PBE+D3(BJ) gives an atomically thin sheet of PbFCl-type SrFI (2-layer stack) an electron affinity of 2.21 eV.